Task: estimate the ωB97X-D3(BJ) result for gaseous TaF4(NiPr2)⁻ (doublet, anion of: (diisopropylamido)tetrafluorotantalum).
Answer: θ_max(F–Ta–N) 110 degrees